First-principles data

At the LAK level, the (010) surface of orthorhombic ZnGeN2 (Pna21) (6.4 Å film) shows an electron affinity of 4.14 eV. At the HSE06 level, the LuHOSe (100) surface (P2_1/m, monoclinic) (film thickness 15.2 Å) shows an electron affinity of 2.42 eV. At the HSE06 level, the AcHO2 (100) surface (P2_1, monoclinic) (film thickness 8.5 Å) shows an electron affinity of 1.06 eV. At the v2-sregTM level, the In2Ga2BAs5 (11-20) surface (R3m, rhombohedral) (film thickness 8.0 Å) shows an electron affinity of 4.11 eV. At the r²SCAN level, the (10-10) surface of MgVN2 (R-3m) (6.7 Å film) shows an electron affinity of 4.33 eV. According to r2SCAN+D4, a freestanding sheet of N2S3Cl2 (P2_1, monoclinic) (thickness 1 layer) (remark: doubtful) has an electron affinity of 4.59 eV. According to HISS, the K2NiF4-type Ca2SiO4 (001) surface (film thickness 5.8 Å) has an electron affinity of 0.71 eV. According to HISS, a freestanding sheet of Hf2S3Se (P2_1/m, monoclinic) (thickness 1 layer) has an electron affinity of 4.95 eV. At the HISS+SOC level, the YMoN3 (110) surface (P2_1/m, monoclinic) (film thickness 6.0 Å) shows an electron affinity of 3.38 eV. At the HSE12 level, the BaZnO2 (010) surface (Pna2_1, orthorhombic) (film thickness 3.7 Å) shows an electron affinity of 0.93 eV. According to SCAN+rVV10, the SrCaZnP2 (100) surface (Cmc2_1, orthorhombic) (film thickness 8.2 Å) has an electron affinity of 2.74 eV. At the r2SCAN+D4 level, the Rb2K2OBr2 (100) surface (I4/mmm, tetragonal) (film thickness 10.3 Å) shows an electron affinity of 1.23 eV. According to r²SCAN, the YF3 (0001) surface (P-3c1, trigonal) (film thickness 6.9 Å) has an electron affinity of 1.19 eV. According to PBEsol, the InGaAlP3 (110) surface (Cmc2_1, orthorhombic) (film thickness 3.9 Å) has an electron affinity of 3.55 eV. At the HSE06 level, the (100) surface of Ga4AlPSb4 (Imm2) (6.4 Å film) shows an electron affinity of 4.57 eV. At the HSE06 level, the YTaO4 (100) surface (Pmn2_1, orthorhombic) (film thickness 10.6 Å) (remark: doubtful: the cells may differ in a second way, such as a distortion that only some of them made, so their differences needn't come from the stated change) shows an electron affinity of 2.51 eV. According to SCAN+rVV10, the (010) surface of Mg2HgS3 (Fdd2) (6.1 Å film) has an electron affinity of 3.71 eV. According to r2SCAN+D3(BJ)-ATM, the (100) surface of Sr2CdAs2 (Cmc21) (6.6 Å film) has an electron affinity of 3.29 eV. At the MS-B86bl level, the RbTlZn2Sb2 (11-20) surface (P-3m1, trigonal) (film thickness 9.0 Å) shows an electron affinity of 2.85 eV. At the PBEsol level, a slab model of the (100) surface of Ba2MgAsSb (about 10 Å thick, orientation given in the ordered crystal's axes, with strontium in place of the outermost barium) shows an electron affinity of 2.93 eV. According to HSE06, the KTlCdSnTe4 (010) surface (I222, orthorhombic) (film thickness 12.6 Å) has an electron affinity of 3.97 eV. According to BEEF-vdW, the (100) surface of SrGeOSe2 (P212121) (9.3 Å film) has an electron affinity of 3.81 eV. At the r2SCAN+D3(BJ) level, the La2AgP2O (110) surface (C2/m, monoclinic) (film thickness 12.1 Å) shows an electron affinity of 2.27 eV. At the LDA level, a freestanding sheet of SrH2S2 (P-3m1, trigonal) (thickness 1 layer) shows an electron affinity of 1.67 eV.